First-principles data

Task: estimate the PBEsol with a finer k-mesh on r²SCAN+rVV10 geometries result for (0001)-oriented wurtzite Al$_{0.67}$Sc$_{0.33}$N between short-circuited titanium-terminated TiN(111) electrodes (8 cation planes thick, ordered alloy with zigzag chains of the rarer cation, rock-salt TiN strained to fit the film, abrupt single-domain model, polarized from bottom to top, with one N vacancy in the layer of cation plane 4 from the bottom, one per 55 Å², neutral cell) (remark: not checked against measurements; the electrode is strained by up to 5.6%).
Answer: formation energy of a vacancy with respect to N$_{2}$ at 0 K, without correction 4.42 eV

Task: estimate the PBEsol on r²SCAN+rVV10 geometries result for the MoSi$_{2}$(110)/w-AlN(0001)/MoSi$_{2}$(110) heterostructure under short-circuit boundary conditions (8 cation planes thick, tetragonal MoSi2 strained to fit the film, abrupt single-domain model, polarized from bottom to top, with one N vacancy in the outermost layer at the bottom interface, one per 75 Å², neutral cell) (remark: not checked against measurements; an electrode reconstructed).
Answer: formation energy of a vacancy with respect to N$_{2}$ at 0 K, without correction 3.26 eV

Task: estimate the PBEsol on r²SCAN+rVV10 geometries result for a short-circuited Ru(0001)/Hf$_{0.5}$Zr$_{0.5}$O$_{2}$(111)/Ru(0001) capacitor with a polar Pca2_1 film (6 cation planes thick, ordered alloy, hcp Ru strained to fit the film, abrupt single-domain model, polarization counted from cubic fluorite, polarized from bottom to top, with one O vacancy just under cation plane 6 from the bottom (by its place in the cubic fluorite), on a site that is fourfold in the bulk, one per 45 Å², neutral cell) (remark: not checked against measurements; the vacancy moved to another sort of site, and these values are for that one).
Answer: formation energy of a vacancy with respect to O$_{2}$ at 0 K, without correction 3.81 eV